C₂₂H₂₆O₄ [P-1]
functional: r²SCAN+rVV10
enthalpy of formation: -0.18 eV/atom